According to PBE, As<sub>Sb</sub> in antiperovskite Sr<sub>3</sub>NSb [Pm-3m] (on 1 of 7 sublattice sites) has a lattice parameter a of 5.202 Å, an average of the 12 shortest interatomic distances from the doping site of 3.649 Å and a relative variation of the volume per atom of -0.744 %.
According to PBE, Ga<sub>C</sub> in Cs<sub>2</sub>PdC<sub>2</sub> [P-3m1] (on 1 of 12 sublattice sites) has a total spin magnetic moment of the cell of 1 μB and a maximum spin magnetic moment on a single atom of 0.269 μB.
At the PBEsol level, Si<sub>3</sub>GeSn<sub>2</sub> [I-4m2] shows a calculated lowest direct bandgap of 0.189 eV.
At the MACE-MPA-0 (machine-learned potential) level, Ga substituting for Sn in HfSnS2Se2 [P3m1] (1 in 4) (remark: doubtful: it includes the strain energy of another functional's geometry) shows an energy of substitution of 0.1 eV.
According to PBEsol, KLiSnN2 [P-4m2, no. 115] has a C<sub>13</sub> of 27.87 GPa, a C<sub>33</sub> of 86.57 GPa, a C<sub>44</sub> of 4.54 GPa and a Poisson's ratio (Voigt–Reuss–Hill average) of 0.342.
According to PBE, the (0 1 0) surface of SrTaNO<sub>2</sub> [Pmc2<sub>1</sub>] (slab thickness = 5.7 Å) (remark: doubtful: it includes the strain energy of another functional's geometry) has a γ<sub>surf</sub> of 1.2 J/m^2.
According to PBE, a freestanding sheet of 3R-Nb<sub>2</sub>CS<sub>2</sub> (2L) has a density of states N(E) averaged over approximately E<sub>F</sub> ± 0.2 eV of 0.305 states/eV per atom.
At the PBEsol level, the (010) surface of RuRhCoAl3 [Amm2] (6.2 Å film) shows a density of states N(E) averaged over approximately E<sub>F</sub> ± 0.2 eV of 0.797 states/eV per atom.
According to r2SCAN+D3(BJ), a freestanding sheet of ordered HfS<sub>0.5</sub>Se<sub>1.5</sub> [Pm] (2L) has an electron effective mass m* of 0.39 m_e.
According to PBEsol, the (001) surface of FeSb2 [Pnnm] (7.8 Å film) (remark: doubtful) has a mean NN distance of 2.463 Å, a vertical distance between the film's topmost and bottommost nuclei of 6.175 Å and a shortest interatomic distance of 2.431 Å.
At the HSE03 level, the (11-20) surface of Cd<sub>2</sub>PCl [P3m1] (slab thickness = 6.4 Å) shows a valence band maximum below the vacuum level of 5.7 eV.
At the SevenNet-l3i5+D3(BJ) (machine-learned potential) level, B20 cobalt monogermanide shows a highest zone-center phonon frequency of the computed cell of 281.0 cm-1.
According to PBE+D3(BJ), the (0 0 1) surface of cadmium oxide [Fm-3m] (slab thickness = 11.8 Å) (remark: doubtful: it includes the strain energy of another functional's geometry) has a γ<sub>surf</sub> of 0.8 J/m^2. Experiment gives CdO (Fm-3m) a mean surface energy of 0.5 J/m² (rough surface enthalpy from heat of dissolution of powder, heat of solution calorimetry).
According to PBEsol, Si<sub>Sb</sub> in CdSbS<sub>2</sub>Br [C2/m] (Si doping level: 16.7%) has a total spin magnetic moment of the cell of 1 μB and a maximum spin magnetic moment on a single atom of 0.201 μB.
At the PBEsol level, a (001) film of HfO2 (about 10 Å thick, with Se for the outermost O) shows a mean NN distance of 2.133 Å, a thickness t measured between outermost atomic centres of 10.89 Å and a d<sub>NN</sub> between a substituted site and the rest of the film of 2.513 Å.
At the LDA level, Cs<sub>2</sub>Ag<sub>2</sub>TiTe<sub>4</sub> [P4<sub>2</sub>/mcm] (remark: doubtful: it includes the strain energy of another functional's geometry) shows a ΔE<sub>f</sub> of -0.7 eV per atom.
According to PBE+D4, a (110) film of InP (about 10 Å thick, with Sb for the outermost P) has a calculated band gap E<sub>g</sub> of 0.2 eV.
According to PBEsol, the (1 0 0) surface of Ba<sub>5</sub>P<sub>4</sub> [Pnma] (slab thickness = 8.3 Å) has a γ<sub>surf</sub> of 0.5 J/m^2.
According to HSE06, TiSn<sub>3</sub>S<sub>7</sub>Te [R3m] has a calculated widest gap in the density of states around E<sub>F</sub> of 0.529 eV and a calculated energy of the lowest unoccupied state relative to the highest occupied state of 0.529 eV.
According to PBE, RuAs4 [P21/c] has a calculated band gap E<sub>g</sub> of 0.0 eV.
According to rVV10, a neutral Si interstitial in HfZr2TiSi4 [Pm] (32-atom cell, from the pure elements) (remark: doubtful: it includes the strain energy of another functional's geometry) has an E<sub>form</sub> of 4.3 eV.
At the LDA level, Cl<sub>S</sub> (site 3 of 3) in TiMoS<sub>3</sub>Se [P3m1] (on 1 of 12 sublattice sites) shows an energy of substitution of -0.9 eV.
According to r2SCAN, a neutral As-on-Ga antisite in GaB2As3 [Cm] (30-atom cell, from the pure elements) has an E<sub>form</sub> of 2.5 eV.
At the PBE level, neutral Va<sub>Cd</sub> in spinel cadmium indate (periodic cell with 28 atoms) shows an average nearest-neighbor outward relaxation at the defect site of 0.124 Å and a greatest distance moved by any host atom of 0.132 Å.